First-principles data

1. Na2GeBrCl3 (space group Amm2): RPA@r²SCAN (remark: doubtful: the cell and its end members may not have kept one structure) mixing energy relative to Na2GeBr4 and Na2GeCl4 in the Cmmm structure -5.887 meV per atom